- magnesium zinc oxide MgZn₂O₃ (P-3m1, trigonal), (11-20)-oriented surface, 9.0 Å film: r²SCAN electron affinity 3.85 eV
- Hf₃S₃Se₂Te (Cm, monoclinic), atomically thin sheet, 2 layers: r2SCAN-L (remark: doubtful) electron affinity 4.83 eV
- beryllium zinc oxide Be₃ZnO₄ (I-42m, tetragonal), (100)-oriented surface, 6.0 Å film: r2SCAN+D3(BJ)-ATM electron affinity 6.21 eV
- barium selenide Ba₂Se₃ (P-1, triclinic), (001)-oriented surface, 13.0 Å film: r²SCAN electron affinity 2.34 eV
- inverse perovskite Sr₃GeO (Pnma, orthorhombic), (100)-oriented surface, 14.2 Å film: r2SCAN+D3(BJ)-ATM electron affinity 1.66 eV
- Zn₅SeTe₄ (Cm, monoclinic), (010)-oriented surface, 8.5 Å film: r²SCAN electron affinity 3.23 eV
- Zn₆S₅Se (C2, monoclinic), (100)-oriented surface, 11.5 Å film: r²SCAN electron affinity 3.46 eV
- tristrontium diarsenide (Sr₃As₂) (Immm, orthorhombic), (010)-oriented surface, 6.0 Å film: r2SCAN+rVV10 electron affinity 2.49 eV